r2SCAN+U predicts that Mg2MnPuO6 (R3) has a μ0M of 0.73 T.

hybrid DFT (HSE06) predicts that CdPuO2(TeO3)2 (C2/m) has a computed bandgap of 2.71 eV.

r2SCAN+rVV10 shifted to the HSE06 gap predicts that Zn3AsI2Cl (Pm) has a n(0) of 2.29, a high-frequency dielectric constant of 5.24, a real refractive index (589 nm) of 2.46, an optical birefringence (λ → ∞) of 0.075, an optical birefringence at 589 nm of 0.137 and a direct absorption onset at α = 1 μm⁻¹ of 2.40 eV.

r2SCAN+U predicts that Ba2Fe2Ti4O13 (C2/m) has an electron effective mass of 22.00 m0.

DFT (r2SCAN) gives CaPtZn2Si (Imm2) a Bader volume averaged over Ca sites of 13.6 Å^3, a Bader volume averaged over Pt sites of 25.6 Å^3, a Bader volume averaged over Zn sites of 16.1 Å^3 and a Bader volume averaged over Si sites of 17.6 Å^3.

When Dy2CdS4 (Fd-3m) is measured, the density is 5.22 g/cm³ (spinel, experimental). r2SCAN+rVV10 predicts that spinel Dy2CdS4 has a G of 23.5 GPa, a modulus of elasticity of 63.5 GPa, a Poisson's ratio σ of 0.35, a density of 5.36 g cm⁻³, a bulk modulus B of 71.6 GPa and a universal anisotropy index A^U of 0.57.

DFT (r2SCAN) predicts that AgMo6Se8 Chevrel phase has an Ag 4d orbital occupancy per atom of 9.8, a barycentre of the filled part of the Ag 4d band referenced to the Fermi energy of -3.82 eV, a Mo 4d orbital occupancy per atom of 5.2, a barycentre of the filled part of the Mo 4d band referenced to the Fermi energy of -2.46 eV, a Se 4p orbital occupancy per atom of 4.4 and a barycentre of the filled part of the Se 4p band referenced to the Fermi energy of -3.33 eV.

r2SCAN+rVV10 shifted to the HSE06 gap gives C2H6ClN5 (P212121) a direct absorption onset at α = 1 μm⁻¹ of 5.79 eV, a computed absorption onset energy minus bandgap of 0.03 eV, a direct absorption onset at α = 10 μm⁻¹ of 5.94 eV, a direct absorption coefficient at 589 nm of 0.00 per μm and an ideal solar cell efficiency for a 0.5 μm thick absorber with direct absorption only of 0.0 %.

r2SCAN+U predicts that Li2TiV3O8 (R-3m) has an absorptance averaged over the solar spectrum in the opaque limit of 83 %, a luminous transmittance of a 10 nm thick film of 88 %, a hyperbolic window width of 0.00 eV and an interband ε2 averaged over 800–2500 nm of 3.9.

DFT (r2SCAN) predicts that La2VN3 (Immm) has a plasma frequency of 1.58 eV, an rms Fermi velocity ⟨v_F²⟩^(1/2) of 3.15 ×10⁵ m/s, a ρ·λ of 66.7 ×10⁻¹⁶ Ω m², a smallest principal plasma frequency of 0.74 eV, a max. plasma freq. of 2.37 eV and a ρλ product along the best axis of 32.2 ×10⁻¹⁶ Ω m².

DFT (r2SCAN) predicts that Cu3Ti4O12 (Im-3) has an interband part of Im ε(ω) at a photon energy of 0.5 eV of 0.00, an interband part of Im ε(ω) at a photon energy of 0.75 eV of 0.00, an interband part of Im ε(ω) at a photon energy of 1 eV of 0.34, an interband part of Im ε(ω) at a photon energy of 1.25 eV of 1.5, an interband part of Im ε(ω) at a photon energy of 1.5 eV of 3.6 and an interband part of Im ε(ω) at a photon energy of 2 eV of 5.3.

DFT (r2SCAN) predicts that ScGa2Ge (P4/mmm) has an interband part of Im ε(ω) at a photon energy of 3 eV of 14 and an interband part of Im ε(ω) at a photon energy of 5 eV of 8.6.